Calculations on a Zn atom (bonded to 3 O; to 4 O without the defect; 2.28 Å from the defect) at an O vacancy (charge +2; the missing O was bonded to 1 In and 3 Zn; nearest metals In at 2.0 Å, Zn at 2.0 Å, Zn at 2.3 Å, Zn at 3.1 Å and Zn at 3.2 Å) in InGaZnO4 in a low-density amorphous state at 4.75 g/cm³ with LAK on r2SCAN geometries (remark: such values missed their lab check; a learned potential made the glass) yield a quadrupole coupling C_Q of ⁶⁷Zn of 44.9 MHz.